Simulation summary

crystal & space group & functional & ΔHf [eV atom⁻¹] \\
\hline
Na2FeCl4 (sodium iron chloride) & Pbam & r2SCAN+U & -1.71 \\
Ba2Cu2Cm2Ti2O11 & P4/mmm & r2SCAN+U & -2.90 \\
V5MnRu2 & I4/mmm & r²SCAN & -0.30 \\
SrCoF4 (strontium cobalt fluoride) & Ama2 & r2SCAN+U & -3.24 \\
CuSb2F8 & C2/m & r2SCAN+rVV10 & -2.26 \\
Pt2ZrSi (platinum zirconium silicide) & Cmcm & r²SCAN & -1.14 \\
CoRhIr intermetallic & Imm2 & r²SCAN & 0.06 \\
Cu3HfSe4 (copper hafnium selenide) & P-43m & r²SCAN & -0.63 \\
FeRh4ZnGa2 intermetallic & P4/mmm & r²SCAN & -0.62 \\
ZrV6Ga6 intermetallic & Immm & r²SCAN & -0.30 \\
PbPa2F11 (lead protactinium fluoride) & Ibam & r²SCAN & -3.77 \\
NiSn3P4O16 & Pm & r2SCAN+U & -2.10 \\